Compound & Space group & Functional & Remark & Heat of formation [eV atom⁻¹] \\
\hline
RbMg4P2Sb & P4/mmm & vdW-DF-C09 & doubtful: it includes the strain energy of another functional's geometry & -0.56 \\
BaSrAg2Se3 & Cm & LDA & doubtful: it includes the strain energy of another functional's geometry & -1.17 \\